DFT results

- trigonal HfSTe (P3m1), [11-20] axis strained uniaxially by -2%: PBE+D3(BJ) mean transverse strain ε_trans 0.374 %
- tetragonal Rb3K3Au2O2 (P-4m2), [110] axis strained uniaxially by -1.2%: DFT-PBE mean transverse strain ε_trans 0.329 %
- CuInO3 (R3m), -1.6% uniaxial strain along [0001]: DFT-PBEsol mean transverse strain ε_trans 0.620 %
- EuPbTe2 (R-3m), +1.6% uniaxial strain along [0001]: DFT-PBE mean transverse strain ε_trans -0.553 %
- NbRu (P4/mmm), +1.2% uniaxial strain along [110]: DFT-PBEsol mean transverse strain ε_trans -0.462 %
- 2H-MoTe2 (P63/mmc), +2.4% uniaxial strain along [1-100]: rVV10 mean transverse strain ε_trans -0.549 %
- rhombohedral antimony (R-3m), [0001] axis strained uniaxially by +0.75%: DFT-PBE mean transverse strain ε_trans -0.131 %
- hexagonal NbSSe (P-6m2), [1-100] axis strained uniaxially by +0.5%: PBE+D3(BJ) mean transverse strain ε_trans -0.117 %
- trigonal Si3Ge2Sn (P3m1), [1-100] axis strained uniaxially by +2%: DFT-PBE mean transverse strain ε_trans -0.421 %
- rhombohedral ordered Ge1.5Si1.5N4 (R-3m), [0001] axis strained uniaxially by -2.4%: DFT-PBEsol mean transverse strain ε_trans 0.325 %
- Ta2WN3 (P-6), -1.5% uniaxial strain along [0001]: DFT-PBE mean transverse strain ε_trans 0.422 %
- tetragonal Ba3SrZr2Nb2O12 (I4mm), [001] axis strained uniaxially by +0.5%: DFT-PBEsol mean transverse strain ε_trans -0.101 %